Computed values

Task: estimate the OFR2 result for Heusler Rh$_2$MnGe (remark: in its own antiferromagnetic order).
Answer: net spin moment 0.00 μB/atom
Experimentally, Rh2MnGe (Fm-3m) has a saturation moment per atom of 1.07 μB (L21, spontaneous magnetisation at 4.2 or 5 K).

Q: What does B3LYP give for Yb$_2$Ni$_{12}$P$_7$ (P$\bar{6}$, No. 174)?
A: The net spin moment is 0.00 μB/atom.